Computed values

According to r2SCAN, GaV3O9 (gallium vanadium oxide) (C2/c) has a vibrational frequency with the highest IR intensity of 789 cm-1, an integrated intensity of the strongest infrared absorption band of 3304 km/mol, an IR intensity summed over all modes of 17032 km/mol and a highest polar LO phonon frequency of 1054 cm-1.